Computed values

formula	symmetry	case	functional	substitution energy [eV]
PtSeTe	Cm, monoclinic	Bi_Te defect (site 1 of 3), 1 in every 9 substituted	PET-OMat-S (machine-learned potential)	0.24